Simulation summary

Compound  Space group  Functional  Result
K3Y2RhO6  C2/m  r²SCAN shifted to the HSE06 gap  refractive index at 589 nm (perpendicular to the ab plane) 1.90; refractive index at 589 nm (along a) 2.02; refractive index at 589 nm (along b) 2.02
Sc3ZrN3  I-43m, No. 217  DFT-r2SCAN  nearest neighbours (Sc–N) 2.19 Å; nearest neighbours (Zr–N) 2.19 Å